First-principles data

crystal & system & theory & remark & ¹¹⁵In isotropic hyperfine coupling constant [MHz] & ¹¹⁵In hyperfine coupling tensor principal component (smallest in magnitude) [MHz] & ¹¹⁵In HFCC (intermediate-magnitude principal component) [MHz] & ¹¹⁵In HFCC (largest-magnitude principal component) [MHz] \\
\hline
amorphous InGaZnO$_4$ with a low mass density of 5.24 g cm⁻³ & In atom (neighbours O at 2.09, 2.12, 2.20, 2.22 and 2.44 Å; nearest metal In at 3.17 Å; 4.61 Å from the defect) at an O vacancy holding one H (charge 0; as H on metal; the missing O was bonded to 2 Ga and 1 Zn; nearest metals Zn at 1.8 Å, Ga at 2.0 Å, Ga at 2.8 Å, Ga at 3.7 Å and Ga at 4.0 Å) & HSE06 on r2SCAN geometries & not checked against measurements; a learned potential made the glass; this method's Ga and In couplings were 30 to 70% too small in two measured radicals; the isotropic part lacks core polarization; this form is never the stable one in HSE06 & 29.8 & 29.6 & 29.7 & 30.3 \\